DFT results

[r²SCAN] Ta2NbAu in P4/mmm: field gradient Vzz (Ta) = 8.06 ×10²¹ V/m², field gradient's asymmetry (Ta) = 0.00, quadrupole coupling size (Ta) = 618 MHz, highest NQR line (Ta) = 132 MHz, field gradient Vzz (Nb) = 8.50 ×10²¹ V/m², field gradient's asymmetry (Nb) = 0.00